Computed values

| formula | space group | theory | remark | energy of mixing from Sc2InN3 and Sc2AlN3 in the I4/mmm structure [meV/atom] |
|---|---|---|---|---|
| Al1 In1 N6 Sc4 | No. 65 | PBEsol | doubtful: the cell and its end members may not have kept one structure | 20.35 |